At the ωB97M-V//ωB97X-D3(BJ) level, gas-phase elimination of atomic iodine from SiF2ClI⁺ yielding SiF2Cl⁺ (remark: not checked against measurements) shows a dissociation energy (T = 0 K) of 1.69 eV. At the ωB97M-V//ωB97X-D3(BJ) level, the gas-phase dissociation Rh(hfac)(CO)2⁻ → Rh(CO)2⁻ + hfac (hfac: hexafluoroacetylacetonato) (remark: not checked against measurements) shows a dissociation energy (T = 0 K) of 4.31 eV. According to ωB97M-V//ωB97X-D3(BJ), the TiCl3(PH3)⁻ + Cl dissociation channel of isolated TiCl4(PH3)⁻ (remark: not checked against measurements; far from the other functionals) has a dissociation energy (T = 0 K) of 4.09 eV. At the ωB97M-V//ωB97X-D3(BJ) level, the Ga(NH2)2 + Cl⁺ dissociation channel of isolated GaCl(NH2)2⁺ (remark: not checked against measurements) shows a dissociation energy (T = 0 K) of 8.23 eV. According to ωB97M-V//ωB97X-D3(BJ), the gas-phase fragmentation of the loose ion–neutral complex CF3OCH3⁻ to F⁻ + CH3OCF2 (parent molecule: methyl trifluoromethyl ether) (remark: not checked against measurements) has a dissociation energy (T = 0 K) of 2.64 eV. At the ωB97M-V//ωB97X-D3(BJ) level, the gas-phase dissociation HfMe(NMe2)2⁻ → HfMe(NMe2) + NMe2⁻ (remark: not checked against measurements; the spin-orbit correction may lower a closed shell slightly too much) shows a dissociation energy (T = 0 K) of 3.48 eV. At the ωB97M-V//ωB97X-D3(BJ) level, the gas-phase dissociation GeMeBr⁻ → GeMe⁻ + Br (remark: not checked against measurements) shows a dissociation energy (T = 0 K) of 3.88 eV. At the ωB97M-V//ωB97X-D3(BJ) level, the gas-phase dissociation MoBr5⁺ → MoBr4 + Br⁺ (remark: not checked against measurements; unsure, as CCSD(T) disagrees; a ground state's spin is unsure) shows a dissociation energy (T = 0 K) of 3.57 eV. At the ωB97M-V//ωB97X-D3(BJ) level, the gas-phase dissociation Bi(vinyl)2⁻ → Bi(vinyl) + C2H3⁻ (remark: not checked against measurements) shows a dissociation energy (T = 0 K) of 2.76 eV. At the ωB97M-V//ωB97X-D3(BJ) level, the gas-phase dissociation Zr(OMe)4(CO)⁺ → Zr(OMe)4⁺ + CO (remark: not checked against measurements) shows a dissociation energy (T = 0 K) of 0.49 eV. According to ωB97M-V//ωB97X-D3(BJ), the gas-phase dissociation ClF5⁻ → ClF4 + F⁻ (remark: not checked against measurements) has a dissociation energy (T = 0 K) of 2.45 eV. At the ωB97M-V//ωB97X-D3(BJ) level, the gas-phase dissociation BH(NMe2)2⁺ → B(NMe2)2 + H⁺ (remark: not checked against measurements) shows a dissociation energy (T = 0 K) of 10.30 eV. According to ωB97M-V//ωB97X-D3(BJ), the gas-phase dissociation GeMe3Cl⁺ → GeMe2Cl⁺ + CH3 (remark: not checked against measurements) has a dissociation energy (T = 0 K) of 0.77 eV. According to ωB97M-V//ωB97X-D3(BJ), the gas-phase dissociation IrHCl⁻ → IrH + Cl⁻ (remark: not checked against measurements) has a dissociation energy (T = 0 K) of 2.54 eV. According to ωB97M-V//ωB97X-D3(BJ), the gas-phase dissociation Mn(OH)2⁺ → Mn(OH)⁺ + OH (remark: not checked against measurements) has a dissociation energy (T = 0 K) of 2.50 eV. According to ωB97M-V//ωB97X-D3(BJ), the gas-phase fragmentation of the loose ion–neutral complex CF3OH⁻ to H⁻ + CF3O (parent molecule: trifluoromethanol) (remark: not checked against measurements) has a dissociation energy (T = 0 K) of 4.84 eV. At the ωB97M-V//ωB97X-D3(BJ) level, the gas-phase dissociation PtMe3(OH)⁺ (rearranged) → PtMe2(OH) + CH3⁺ (remark: not checked against measurements) shows a dissociation energy (T = 0 K) of 4.08 eV. According to ωB97M-V//ωB97X-D3(BJ), the SnH2(NH2)⁻ + H dissociation channel of isolated SnH3(NH2)⁻ (remark: not checked against measurements; the ion is at best metastable) has a dissociation energy (T = 0 K) of 0.98 eV. At the ωB97M-V//ωB97X-D3(BJ) level, the gas-phase dissociation Mg(tBu)Cl⁺ → Mg(tBu) + Cl⁺ (remark: not checked against measurements) shows a dissociation energy (T = 0 K) of 10.14 eV. According to ωB97M-V//ωB97X-D3(BJ), the BBr⁻ + F dissociation channel of isolated BFBr⁻ (remark: not checked against measurements) has a dissociation energy (T = 0 K) of 7.03 eV. According to ωB97M-V//ωB97X-D3(BJ), the SF3 + O⁺ dissociation channel of isolated SOF3⁺ (remark: not checked against measurements) has a dissociation energy (T = 0 K) of 9.07 eV. According to ωB97M-V//ωB97X-D3(BJ), the gas-phase dissociation GeH2Et⁻ → GeH2⁻ + C2H5 (remark: not checked against measurements) has a dissociation energy (T = 0 K) of 2.39 eV. At the ωB97M-V//ωB97X-D3(BJ) level, the gas-phase dissociation SiH3(dmae)⁺ (rearranged) → SiH3 + dmae⁺ (rearranged) (dmae: 2-dimethylaminoethoxo) (remark: not checked against measurements) shows a dissociation energy (T = 0 K) of 1.97 eV. According to ωB97M-V//ωB97X-D3(BJ), [W(C6H6)]⁻ → C6H6 + W⁻ (gas phase) (remark: not checked against measurements; a ground state's spin is unsure) has a dissociation energy (T = 0 K) of 1.69 eV.